Computed values

Task: estimate the r²SCAN+rVV10 result for one NO molecule in low-density amorphous SiO2 (at one cell's bottleneck, centred 3.44 Å from the nearest atom of the undisturbed glass, closest contact O to O 3.07 Å, at the transition state) (remark: the glass is a bond-switching model; the search can miss sites where the gas takes an electron or reacts; what the saddle joins is unconfirmed; the top is approximate, as no saddle converged).
Answer: maximum guest harmonic frequency in the frozen-host approximation 1990 cm⁻¹, 2nd highest harmonic frequency of the guest (host atoms fixed) 70 cm⁻¹, harmonic vibrational frequency of the guest's 3rd highest mode with the glass atoms frozen 50 cm⁻¹ and 4th highest guest harmonic frequency in the frozen-host approximation 40 cm⁻¹